gadolinium gallium oxide (GdGaO3) (R-3c, #167) / r²SCAN shifted to the HSE06 gap / zero-frequency electronic refractive index 2.03 / clamped-ion dielectric permittivity ε(∞) 4.11 / n at 589 nm 2.06 / long-wavelength birefringence 0.068 / birefringence Δn at 589 nm 0.070 / Vd 48
Cd2FeI6 (C2/m) / r²SCAN+U+rVV10 shifted to the HSE06 gap / zero-frequency electronic refractive index 2.24 / clamped-ion dielectric permittivity ε(∞) 5.02 / n at 589 nm 2.35 / long-wavelength birefringence 0.067 / birefringence Δn at 589 nm 0.085 / Vd 14
GaSbO4 (P21/c) / r²SCAN shifted to the HSE06 gap / zero-frequency electronic refractive index 1.94 / clamped-ion dielectric permittivity ε(∞) 3.75 / n at 589 nm 1.97 / long-wavelength birefringence 0.089 / birefringence Δn at 589 nm 0.086 / Vd 35
rubidium chromium selenide (RbCr3Se3) (P6_3/m, #176) / r²SCAN shifted to the HSE06 gap / zero-frequency electronic refractive index 2.69 / clamped-ion dielectric permittivity ε(∞) 7.22 / n at 589 nm 2.46 / long-wavelength birefringence 0.419 / birefringence Δn at 589 nm 0.485 / direct absorption edge (α = 1 μm⁻¹) 1.67 eV